Cd1 Mg1 S7 Zn5 in R3m, rhombohedral / hybrid DFT (HSE06) / cell volume per atom: 21.1 A^3/atom
Ir1 Ni1 W2 in Pmm2, orthorhombic / MACE-MPA-0 (machine-learned potential) / cell volume per atom: 14.3 A^3/atom
Cu2 In1 in Cmcm, orthorhombic, +0.5% (001) biaxial strain / DFT (LDA) / cell volume per atom: 14.4 A^3/atom
Sn1 W3 in Pm$\bar{3}$n, cubic / hybrid DFT (HSE06) / cell volume per atom: 16.6 A^3/atom
Mg1 Ta2 Ti1 in P4/mmm, tetragonal / EAM (force field) / cell volume per atom: 18.4 A^3/atom
Au1 V2 in C2/m, monoclinic / PET-OMat-S (machine-learned potential) / cell volume per atom: 14.9 A^3/atom
Cu2 Mn1 S4 Zr1 in Fmm2, orthorhombic / SevenNet-0 (machine-learned potential) / cell volume per atom: 20.5 A^3/atom
C2 Sb1 Zn1 Zr4 in P$\bar{6}$m2, hexagonal / DFT (r2SCAN) / cell volume per atom: 17.5 A^3/atom